Computed values

Compound  Space group  System  Theory  Remark  Result
InAlO3  P63/mmc  S in an interstitial position  r2SCAN, against HSE06's band edges  -  defect's donor level, below the conduction-band bottom 2.34 eV; defect's acceptor level, above the valence-band top 2.77 eV; defect's deepest level, from the nearer band edge 1.71 eV
AsTeSe2  P1  -  vdW-DF3-opt2  -  volume 29.2 Å³/atom
Sc5Al  Cmcm  -  r²SCAN  the magnetic order is undecided  largest atomic moment 0.44 μB; magnetisation 0.23 T; size of the spin polarisation at Fermi level 2 %; lead of parallel spins over the best other order 2 meV per magnetic atom
CaIrO4  P21  -  r²SCAN  -  bulk modulus 117 GPa